With PBE0-D3(BJ)//ωB97X-D3(BJ), we obtain for gaseous CoO(OH)2 (name: dihydroxooxocobalt) an electronic energy of the sextet relative to the quartet of 0.43 eV.

Calculations on the electron-impact fragmentation of Te(NH2)2 gas into the positive ion Te(NH2)⁺ and the negative ion NH2⁻ with ωB97M-V//ωB97X-D3(BJ) (remark: not checked against measurements; a ground state's spin is unsure) yield a thermochemical threshold energy at 0 K of 9.77 eV.